## gaseous HfCpMe2⁻, anion of: (cyclopentadienyl)dimethylhafnium
ωB97M-V//ωB97X-D3(BJ) results
ground state multiplicity M: 1